Computed values

| crystal | symmetry | theory | density of states within about 0.2 eV of the Fermi level [states/eV per atom] | mean Fermi velocity [10⁵ m/s] | spin polarisation near the Fermi level [%] | largest spin moment on one atom [μB] | magnetocrystalline anisotropy (positive for an easy axis) [meV/atom] | magnetocrystalline anisotropy per volume (positive for an easy axis) [MJ/m³] |
|---|---|---|---|---|---|---|---|---|
| Li₂CoMn | P4/mmm, tetragonal | rVV10 | 0.644 | 3.208 | -22.36 | 3.112 | -0.030 | -0.374 |